DFT results

Calculations on Hf2ZrVN4 [Pmmm] (at 9 GPa) with HSE06 yield an atomic volume of 11 Å^3/atom.